First-principles data

Task: estimate the DFT (r2SCAN) result for Ba3In4La (P4/mmm).
Answer: compression modulus 29 GPa

Q: What does DFT (r2SCAN) give for Cu2Mg5Y (Immm)?
A: The L* is 85, the CIELAB a* is 1, the CIELAB b* (+ yellow, − blue) is 1 and the chroma in the CIE L*a*b* colour space is 1.

Q: What does hybrid DFT (HSE06) give for C2H5BrN6PbS (P21/c)?
A: The calculated band gap is 4.0 eV.

Task: estimate the DFT (r2SCAN) result for strontium tantalum oxynitride (Pmc21).
Answer: mean atomic volume 13 Å3/atom

Q: What does DFT (r2SCAN) give for chalcopyrite copper iron sulfide?
A: The basal-plane hole effective mass is 0.82 m₀ and the hole eff. mass (c direction) is 2.4 m₀.

Q: What does hybrid DFT (HSE06) give for AuCdCsSe2 (Cmme)?
A: The calculated band gap is 2.7 eV.

Task: estimate the DFT (r2SCAN) result for SrSc2Pt3 (P4/mmm).
Answer: heat of formation -1.2 eV atom⁻¹

Q: What does r2SCAN+rVV10 give for K3Np2Te6Y (C2/m)?
A: The modulus of the Np atomic spin moment with SO coupling is 3.71 μ_B.